Q: What does ωB97X-D3(BJ) give for the gas-phase ligand exchange Zn(C2H5)2 + Al(N(CH3)2)3 → Zn(N(CH3)2)(C2H5) + Al(N(CH3)2)2(C2H5)?
A: The Zn-N distance (new bond in the first product) is 1.82 Å, the Zn-N Mayer bond order (new bond in the first product) is 0.98, the Hirshfeld charge on the Zn in the first product is 0.50 e, the Al-C distance (new bond in the second product) is 1.96 Å, the Al-C Mayer bond order (new bond in the second product) is 1.06 and the Hirshfeld charge on the Al in the second product is 0.56 e.